Compound & Symmetry & System & Functional & Remark & Isotropic hyperfine coupling constant a$_{iso}$ for ¹¹⁵In [MHz] & Anisotropic ¹¹⁵In hyperfine interaction constant b (A∥ = a + 2b) [MHz] \\
\hline
InGaZnO$_4$ & P2/m, monoclinic & Al-O pair (Al$_\text{Ga}$–O$_\text{i}$), Ga and Zn ordered in rows, charge +1, spin 1/2, about Cs symmetry, nucleus: In with 6 O at 2.13 to 2.36 Å, 2.36 Å from the atom with the most spin & r²SCAN on HSE06 geometries & the isotropic part lacks core polarization & -16.8 & -0.76 \\
c-In$_2$O$_3$ & - & In vacancy, charge +2, spin 3/2, on the In site with 6 O at a mean 2.19 Å, about C2 symmetry, nucleus: In with 6 O at 2.13 to 2.20 Å, 2.17 Å from the atom with the most spin, mean of 2 alike & r²SCAN on HSE06 geometries & a lower, rearranged state exists; the state is in doubt; the ground state is unsure; the isotropic part lacks core polarization & -45.8 & 0.33 \\
zincblende InP & - & In vacancy, charge -2, spin 1/2, about C3v symmetry, nucleus: In with 4 P at 2.56 Å, 4.79 Å from the atom with the most spin, mean of 3 alike & r²SCAN on HSE06 geometries & the isotropic part lacks core polarization; in a test radical the isotropic part was over 25% off the all-electron value & -14.6 & -0.54 \\